DFT results

Crystal & Case & Method & Result \\
\hline
gaseous Ga2(C3H7S)6 (C3H7S has SMILES CC(C)[S-]) & from the crystal with space group P-1, 1 formula unit per primitive cell, hypothetical packing copied from the Al analogue, an ordered model of a disordered crystal & rev-vdW-DF2 & permanent dipole moment 0.00 D; mean distance between bonded gallium and sulfur atoms 2.315 Å \\
gaseous WF4Cl & name: chlorotetrafluorotungsten & ωB97M-V without VV10//ωB97X-D3(BJ) & permanent dipole moment 0.08 D \\
Y–Cd pair (neutral atoms, isolated) & lowest electronic state found, positive if the Cd end is positive & scalar-relativistic r2SCAN & dipole moment μ at an interatomic distance of 0.3 Å -0.50 D; dipole moment μ at an interatomic distance of 0.35 Å -2.57 D; dipole moment μ at an interatomic distance of 0.4 Å -0.83 D; dipole moment μ at an interatomic distance of 0.45 Å -0.92 D; dipole moment μ at an interatomic distance of 0.5 Å -1.96 D; dipole moment μ at an interatomic distance of 0.6 Å -3.09 D \\
gaseous AlMe2(NHtBu) & - & PBE0-D3(BJ) & permanent dipole moment 0.57 D; highest occupied molecular orbital (HOMO) energy -6.59 eV; computed ΔE$_{HOMO}$-LUMO 6.17 eV; zero-point vibrational energy (ZPVE) 550.5 kJ mol⁻¹; standard molar entropy at 298 K 454 J/(mol K); harmonic wavenumber of the most intense infrared absorption 1274 1/cm \\